First-principles data

CoAl (cobalt monoaluminide) (Pm3̄m), freestanding [111]-oriented nanowire, 1.06 nm in diameter,, 38 atoms per repeat, as Al19Co19
functional: DFT (PBEsol)
average relaxation-induced bond strain with respect to the ideal as-cut geometry: -0.8 %
maximum transverse internuclear separation d_max in the wire: 9.1 Å

gas-phase dissociation VCl3(NMe2) → VCl3 + NMe2
functional: ωB97M-V//ωB97X-D3(BJ)
remark: not checked against measurements
bond dissociation energy (BDE) at 0 K: 2.54 eV